DFT results

According to DFT-LDA, a neutral Se interstitial in ZrSn3S7Se (space group P1) (24-atom cell, from the pure elements) (remark: doubtful: it includes the strain energy of another functional's geometry) has a defect formation enthalpy ΔHf of 0.35 eV.
At the DFT-LDA level, V_Ga[0] (site 1 of 3) in Ga₃In₂P₃As₂ (space group R3m) (40-atom cell, chemical potentials of the pure elements) (remark: doubtful: it includes the strain energy of another functional's geometry) shows a defect formation enthalpy ΔHf of 3.07 eV.
According to OFR2, V_Al[0] (next to 4 Ag and 6 Al) in Al₇Ag₅Y (space group C2) (26-atom cell, chemical potentials of the pure elements) (remark: doubtful: it includes the strain energy of another functional's geometry) has a defect formation enthalpy ΔHf of 0.59 eV.
According to r²SCAN+D3(BJ), V_S[0] (site 5 of 5) in PtSn₃S₅Te₃ (space group Cm) (24-atom cell, chemical potentials of the pure elements) (remark: doubtful: it includes the strain energy of another functional's geometry) has a defect formation enthalpy ΔHf of 1.53 eV.
At the hybrid DFT (HSE06) level, V_Cu[0] in Ga₂Cu₂Y (space group I4/mmm) (25-atom cell, chemical potentials of the pure elements) (remark: doubtful: it includes the strain energy of another functional's geometry) shows a defect formation enthalpy ΔHf of 0.64 eV.
According to DFT (r2SCAN), a neutral Rh vacancy (site 2 of 2) in CrMnRh6 (space group P-6m2) (24-atom cell, from the pure elements) has a defect formation enthalpy ΔHf of 1.70 eV.
According to hybrid DFT (HSE06), Ga_Al[0] in Al₂Ga₂Eu (space group I4/mmm) (25-atom cell, chemical potentials of the pure elements) (remark: doubtful: it includes the strain energy of another functional's geometry) has a defect formation enthalpy ΔHf of 0.00 eV.
At the DFT (PBEsol) level, Cuᵢ[0] in ZnBeS₂ (space group Pna2₁) (32-atom cell, chemical potentials of the pure elements) shows a defect formation enthalpy ΔHf of 3.36 eV.
At the r²SCAN+rVV10 level, Co_Pd[0] in PdCo₂ (space group P-62m) (Pd-rich limit, 36-atom supercell) shows a defect formation enthalpy ΔHf of -0.13 eV.
According to DFT (PBEsol), As_P[0] (site 3 of 4) in AlIn₅P₄As₂ (space group Pm) (24-atom cell, chemical potentials of the pure elements) has a defect formation enthalpy ΔHf of 0.09 eV.
At the AM05 level, V_O[0] (next to 2 Al) in AlLaGeO₅ (space group C2/c) (32-atom cell, chemical potentials of the pure elements) (remark: doubtful: it includes the strain energy of another functional's geometry) shows a defect formation enthalpy ΔHf of 6.39 eV.
According to DFT (PBEsol), V_Sr[0] in Ag₆Sr₂Ba (space group P6/mmm) (27-atom cell, chemical potentials of the pure elements) has a defect formation enthalpy ΔHf of 2.92 eV.
At the DFT (PBEsol) level, V_Pt[0] in Ni₅PtMn₂ (space group Pbam) (32-atom cell, chemical potentials of the pure elements) shows a defect formation enthalpy ΔHf of 2.63 eV.
According to SevenNet-0 (machine-learned potential), Ga_Ni[0] in GaNiRhMn (space group F-43m) (32-atom cell, chemical potentials of the pure elements) has a defect formation enthalpy ΔHf of 0.67 eV.
At the MACE-MPA-0 (machine-learned potential) level, a neutral Ba-on-In antisite in BaInO3 (space group Pm-3m) (35-atom cell, from the pure elements) shows a defect formation enthalpy ΔHf of 1.29 eV.
According to DFT (r2SCAN), V_Y[0] (next to 4 Ni and 4 Ru) in Ni₃RuY₄ (space group P4/mmm) (32-atom cell, chemical potentials of the pure elements) has a defect formation enthalpy ΔHf of 3.97 eV.
According to DFT (r2SCAN), Ru_Zr[0] in Ru₂ZrSc (space group Fm-3m) (32-atom cell, chemical potentials of the pure elements) has a defect formation enthalpy ΔHf of 2.60 eV.
According to BEEF-vdW, V_Sn[0] in Sn₂Ni₈Sb (space group Immm) (33-atom cell, chemical potentials of the pure elements) (remark: doubtful: it includes the strain energy of another functional's geometry) has a defect formation enthalpy ΔHf of 2.50 eV.
At the GAM level, V_Bi[0] (site 3 of 3) in Bi₂Sc₃Se (space group C2/m) (36-atom cell, chemical potentials of the pure elements) (remark: doubtful: it includes the strain energy of another functional's geometry) shows a defect formation enthalpy ΔHf of 1.70 eV.
According to DFT (r2SCAN), La_In[0] in In₂Ag₃La (space group P6₃/mmc) (36-atom cell, chemical potentials of the pure elements) has a defect formation enthalpy ΔHf of 0.72 eV.
According to DFT (PBEsol), Ge_Si[0] in Ru₂LaGeSi (space group I4mm) (25-atom cell, chemical potentials of the pure elements) has a defect formation enthalpy ΔHf of 0.55 eV.
At the DFT-LDA level, Pᵢ[0] in Ga₅InP₆ (space group R3) (24-atom cell, chemical potentials of the pure elements) (remark: doubtful: it includes the strain energy of another functional's geometry) shows a defect formation enthalpy ΔHf of 2.61 eV.
According to PET-OMat-S (machine-learned potential), a neutral Rh vacancy in La3Rh2 (space group R-3) (30-atom cell, Rh-rich) has a defect formation enthalpy ΔHf of 1.85 eV.
According to hybrid DFT (HSE06), a neutral As interstitial in La2Ir4GeAs3 (space group P-4m2) (30-atom cell, from the pure elements) (remark: doubtful: it includes the strain energy of another functional's geometry) has a defect formation enthalpy ΔHf of 3.22 eV.